Calculated properties

Calculations on monoclinic AgZnAlS3 (space group Cm) (in the AgZnGaS3 lattice) with DFT (r2SCAN) yield a lowest zone-center optical phonon frequency (negative if imaginary) of 49.51 cm⁻¹.